Simulation summary

NbAl3 (space group No. 139), Sb substitutional on Al, the lowest of the inequivalent sites, rich limits set by the pure elements or spontaneous vacancies, ignoring other compounds by PBEsol on r2SCAN geometries (remark: not checked against measurements) -> solution energy (Nb-rich, Sb from bulk Sb) 0.47 eV, solution energy (Al-rich, Sb from bulk Sb) 1.04 eV
Mo2N (space group I41/amd), interstitial Sb by r2SCAN (remark: not checked against measurements; the host's order may not be its lowest; the perfect host can distort, which makes this less sure; the ideal crystal is unstable in this method) -> solution energy (against bulk Sb) 7.39 eV
PtAl2 (space group No. 225), W substitutional on Pt, rich limits set by the pure elements or spontaneous vacancies, ignoring other compounds by PBEsol on r2SCAN geometries (remark: not checked against measurements) -> solution energy (Pt-rich, W from bulk W) 4.98 eV, solution energy (Al-rich, W from bulk W) 2.38 eV
Ta4N5 (space group No. 87), Bi substitutional on Ta by PBEsol on r2SCAN geometries (remark: not checked against measurements) -> solution energy (against bulk Bi and bulk Ta) 7.78 eV
excess W atom in non-crystalline LaAlO3, charge +1, Fermi level at mid-gap, mean over cells' lowest sites by DD-PBE0 on r2SCAN geometries (remark: not checked against measurements; a learned potential made the glass) -> solution energy (against a free W atom) -3.80 eV
an extra Sn atom in hydrogenated amorphous carbon (a-C:H) with 36% H, charge +1, Fermi level at mid-gap, mean over cells' lowest sites by DD-PBE0 on r2SCAN geometries (remark: not checked against measurements; the glass is a bond-switching model; charge or spin leaves the guest in some cells) -> solution energy (against a free Sn atom) -0.08 eV
HfN (space group No. 225), interstitial Br atom, most stable site, Br takes a site of N and pushes that atom out, Br next to 4 N and 6 Hf, host N displaced off the lattice sites, Br taken from Br2 gas by PBEsol on rescaled r2SCAN geometries (remark: not checked against measurements; the small cell strains the interstitial, raising its energy) -> solution energy (without zero-point energy) 10.00 eV, solution energy (with zero-point energy from r2SCAN) 10.04 eV
WC (space group No. 187), Rh substitutional on C, rich limits set by the pure elements or spontaneous vacancies, ignoring other compounds by optB86b-vdW on r2SCAN geometries (remark: not checked against measurements) -> solution energy (W-rich, Rh from bulk Rh) 6.92 eV, solution energy (C-rich, Rh from bulk Rh) 7.41 eV